First-principles data

Calculations on CrTi6O12 (space group P-1) with r²SCAN+U yield a magnetic moment of 0.3 μB/atom.
Calculations on CsIF4 (space group I4/mcm) with r²SCAN shifted to the HSE06 gap yield a refractive index at long wavelengths of 1.57, an electronic permittivity of 2.47, a refractive index at 589 nm of 1.59, a birefringence at long wavelengths of 0.107, a birefringence at 589 nm of 0.114 and a Abbe number of 38.